r²SCAN+rVV10//rev-vdW-DF2 predicts that the reaction HI* → H* + I* on Al-terminated θ-CuAl2(001) precovered with 10.9 F per nm² (surface cell area 1.46 nm²) (remark: the same calculation in rev-vdW-DF2 missed its lab check on clean surfaces' barriers; the surface itself rearranges; the layer rearranges into a lower form than its reference; the layer has a lower arrangement that the search missed; counts from the reactant's rearranged layer; the top may be too high, as its layer is in a higher form than the reactant's; the search may have missed a lower arrangement of the layer; may include a further rebuilding of the surface; only an estimate, as no saddle converged; the top lies below the separated reactants or products) has an energy barrier for the surface reaction from the adsorbed initial state of -0.27 eV.
DFT-HSE06 gives the B_{Si} defect in hafnon (hafnium(IV) silicate) (charge +1, spin 1, about C2v symmetry, nucleus: Si with 4 O at 1.62 to 1.63 Å, 3.53 Å from the atom with the most spin, mean of 2 alike) (remark: a lower, rearranged state exists; the isotropic part lacks core polarization) a ²⁹Si Fermi contact term of 0.64 MHz and a ²⁹Si anisotropic HFCC A_aniso (A∥ = A_iso + 2A_aniso) of -0.27 MHz.
DD-RSH-CAM predicts that the Naᵢ defect in hafnium zirconate in P2₁ (alloy with ordered site occupancies) (remark: this charge state isn't settled) has a distance between Na and its nearest neighbor O in the +1 charge state of 1.99 Å and a distance between Na and its nearest neighbor O in the -1 charge state of 2.03 Å.
ωB97M-V without VV10//ωB97X-D3(BJ) gives gaseous VO2Cl (name: chlorodioxovanadium) (remark: not checked against measurements) a static isotropic electronic polarizability α_iso of 7.49 Å3.